When cubic perovskite CaFeO3 (Pm-3m) is calculated with MS2 (remark: doubtful: it includes the strain energy of another functional's geometry), the enthalpy of formation is -2.14 eV/atom.

We ran rVV10 on ordered Sn0.625Ge0.375O (Cm) and found that its unit-cell edge length a is 5.382 angstrom, its cell parameter along the b axis is 5.381 angstrom, its unit-cell edge length c is 19.13 angstrom, its theoretical density is 5.632 g cm⁻³, its average distance from each atom to its closest neighbor is 2.177 angstrom and its β angle of the conventional unit cell is 90.01 degrees.